GeBi₂Sb₂I₂ (R3̄m), -2.4% biaxial strain in the (0001) plane, other dimensions held / rev-vdW-DF2 / strain-induced change in total energy 10.65 meV per atom / mean in-plane stress (negative in compression) -2.177 GPa
Li₈S₃O (Pm3̄m), +2.25% biaxial strain in the (001) plane, other dimensions held / PBEsol+D3(BJ) / strain-induced change in total energy 5.197 meV per atom / mean in-plane stress (negative in compression) 2.742 GPa
ordered Ga₀.₇₅Al₀.₂₅N (Pmc2₁), -1.5% uniaxial strain along [100] / GFN1-xTB (tight binding) / strain-induced change in total energy 1.295 meV per atom / uniaxial tensile stress (negative in compression) -2.167 GPa
ordered Sn₀.₃₇₅Ge₀.₆₂₅ (Pm), -0.5% biaxial strain in the (001) plane / GFN1-xTB (tight binding) / strain-induced change in total energy 0.182 meV per atom / mean in-plane stress (negative in compression) 0.353 GPa
Pb₃S₂Se (P3̄m1), +0.75% uniaxial strain along [11-20] / GGA-PBEsol / strain-induced change in total energy 0.252 meV per atom / uniaxial tensile stress (negative in compression) 0.443 GPa
MoTiGeSi₃ (C2), -1.5% biaxial strain in the (001) plane / PET-MAD-S 1.6 (machine-learned potential) / strain-induced change in total energy 6.210 meV per atom / mean in-plane stress (negative in compression) -4.918 GPa
GaInPSb (R3m), +6.75% shear strain between [0001] and [1-100] / SevenNet-l3i5 (machine-learned potential) / strain-induced change in total energy 7.722 meV per atom / stress in shear 1.285 GPa
Ca₃Zn₆As₃BiP₂ (P31m), +1.6% uniaxial strain along [11-20], other dimensions held / GGA-PBE / strain-induced change in total energy 1.789 meV per atom / uniaxial tensile stress (negative in compression) 1.780 GPa
WCu (P4/nmm), -1.6% biaxial strain in the (100) plane / PET-MAD-S 1.6 (machine-learned potential) / strain-induced change in total energy 6.805 meV per atom / mean in-plane stress (negative in compression) -4.875 GPa
SnPb₅S₄Se₂ (C2/m), -1.5% uniaxial strain along [010] / PET-OMAD-S (machine-learned potential) / strain-induced change in total energy 0.724 meV per atom / uniaxial tensile stress (negative in compression) -0.593 GPa
ordered W₀.₇₅Mo₀.₂₅O₃ (Pmm2), -3% uniaxial strain along [010] / GGA-PBEsol (remark: doubtful) / strain-induced change in total energy 8.645 meV per atom
CdSiNSb (P3m1), +1.5% uniaxial strain along [1-100] / MACE-MPA-0 (machine-learned potential) / strain-induced change in total energy 1.096 meV per atom / uniaxial tensile stress (negative in compression) 1.072 GPa